## ScInSe₂ [R3m]
DFT-r2SCAN results
theoretical VBM–CBM gap: 0.2 eV

## Ba₂Mg₂Sb₃ [C2/m], under uniaxial strain of +1% in the [001] direction
HSE12s results
theoretical VBM–CBM gap: 0.7 eV

## Mg₂LaTaO₆ [R3̄], pressure: 5 GPa
DFT-HSE06 results
theoretical VBM–CBM gap: 6.0 eV

## W2S3Se [R3m], -1.2% biaxial strain in the (0001) plane
HSE06+D3(BJ) results
theoretical VBM–CBM gap: 1.4 eV

## URh₅Al₂ [I4/mmm]
DFT-HSE06 results
theoretical VBM–CBM gap: 0.0 eV

## Cd₂Pb₃Sn₃S₈ [Pmm2], under uniaxial strain of +1.5% in the [100] direction
SOGGA results
theoretical VBM–CBM gap: 0.0 eV

## KTlO [C2/m], -1.2% uniaxial strain along [010]
evGW@r2SCAN results
theoretical VBM–CBM gap: 2.4 eV

## molybdenum(VI) oxide-II, shear strain of +1.5% between the [100] and [010] directions
B1WC results
theoretical VBM–CBM gap: 3.2 eV
experimental value: unstrained MoO3 (Pnma): band gap = 2.9 eV

## Cs₂MgSnTe₄ [I4̄2m]
DFT-HSE06 results
theoretical VBM–CBM gap: 2.0 eV

## Cs₂PdF₆ [Fm3̄m], lattice fixed to that of Fr₂PdF₆
DFT-r2SCAN results
theoretical VBM–CBM gap: 2.8 eV

## YMnNiP₂ [I4̄m2]
N12-SX results
theoretical VBM–CBM gap: 0.0 eV

## TiWCSi [R3m]
DFT-HSE06 results
theoretical VBM–CBM gap: 0.0 eV

## Cu₂CdHfSe₂Te₂ [Fmm2]
DFT-r2SCAN results
theoretical VBM–CBM gap: 0.9 eV

## Cd₆InSb [I4/mmm], lattice fixed to that of Au₆InSb
DFT-HSE06 results
theoretical VBM–CBM gap: 0.0 eV

## PtNb2S4Se2 [C2/m], +1.2% biaxial strain in the (010) plane
rVV10 results
theoretical VBM–CBM gap: 0.0 eV

## Ca₆SO₂Br₆ [P3̄1m], lattice fixed to that of Ca₆SO₂Cl₆
HSE06+D3(BJ) results
theoretical VBM–CBM gap: 4.1 eV

## TaCo2Ni [I-4m2], +4.5% shear strain between [100] and [001]
DFT-r2SCAN results
theoretical VBM–CBM gap: 0.0 eV

## arsenic(III) oxide [R3m]
r2SCAN+D3(BJ) results
theoretical VBM–CBM gap: 3.7 eV
experimental value: As2O3 (monoclinic, P21/c): band gap = 4.0 eV

## CuAg3Hg2Si2S8 [P1], at 1.5 GPa
DFT-PBEsol results
theoretical VBM–CBM gap: 0.6 eV

## Pt₂Si₃ [P6₃/mmc]
HSE12s results
theoretical VBM–CBM gap: 0.0 eV

## CuInSn2O6 [R3], +2% uniaxial strain along [11-20]
MS2 results
theoretical VBM–CBM gap: 0.0 eV

## Ca₅Pb₄Al [P4/mmm]
DFT-HSE06 results
theoretical VBM–CBM gap: 0.0 eV

## palladium monosilicide [Pm3̄m]
DFT (LDA) results
theoretical VBM–CBM gap: 0.0 eV
experimental value: PdSi (B31, Pnma): band gap = 0 eV (a metal, no gap)

## AuAl [P2₁3]
DFT-HSE06 results
theoretical VBM–CBM gap: 0.0 eV
experimental value: AuAl (monoclinic B31, P21/m): band gap = 0 eV (metallic, no gap)

## CaSn4Se5 [R-3m], +1.2% shear strain between [0001] and [11-20]
DFT-HSE06 results
theoretical VBM–CBM gap: 0.2 eV

## silver(I) fluoride, 2D sheet, ε_biax = +1% in plane
DFT-PBEsol results
theoretical VBM–CBM gap: 0.0 eV

## SrSnZr₂O₆ [R3], pressure: 4 GPa
M06-2X results
theoretical VBM–CBM gap: 6.3 eV

## MnCo₄In₅ [P4/mmm]
PBEsol+DMFT results
theoretical VBM–CBM gap: 0.0 eV

## V₃Ni₄ [I4/mmm]
DFT-PBEsol results
theoretical VBM–CBM gap: 0.0 eV

## RuPt [P4/mmm], +2.25% shear strain between [001] and [100]
GW (G0W0 from PBE) results
theoretical VBM–CBM gap: 0.0 eV

## Zr₃NbMg₂C₂ [P3̄m1], 0% unlike-species pairs, P3m1 ordering
HSE03 results
theoretical VBM–CBM gap: 0.0 eV

## Cu2GaAlS4 [I-4], +3% uniaxial strain along [110]
GLLB-SC results
theoretical VBM–CBM gap: 2.8 eV